DFT results

reaction Ru(chd)(CO)3* → Ru(CO)3* + chd* on Ru(0001) precovered with 10.1 H per nm², 1.59 nm² cell, chd: 1,3-cyclohexadiene by harmonic transition-state theory on rev-vdW-DF2 (remark: this method missed its lab check on clean surfaces' barriers; the barrier may be too high, as the path starts above the reactants' lowest state; the search may have missed a lower arrangement of the layer; only an estimate, as no saddle converged; may be too fast, as any rise to the separated fragments isn't counted) → log10 of the forward rate constant in s⁻¹ (200 °C) -0.7, log10 of the forward rate constant in s⁻¹ (300 °C) 1.9, log10 of the forward rate constant in s⁻¹ (400 °C) 3.7, log10 of the reaction probability per collision from the gas (300 °C, if the layer doesn't block it) 0.0
the reaction Mo((CH3)3CN)2(N(CH3)2)2* → Mo(CH3C(CH2)(CH3)N)((CH3)3CN)(N(CH3)2)2* + H* on Mo(110) precovered with 24.0 B per nm², 1.75 nm² cell by harmonic transition-state theory on RPBE//rev-vdW-DF2 (remark: the search may have missed a lower arrangement of the layer; may be too fast, as any rise to the separated fragments isn't counted) → log10 of the forward rate constant in s⁻¹ (200 °C) -2.3, log10 of the forward rate constant in s⁻¹ (300 °C) 0.2, log10 of the forward rate constant in s⁻¹ (400 °C) 2.0, log10 of the reaction probability per collision from the gas (300 °C) -15.7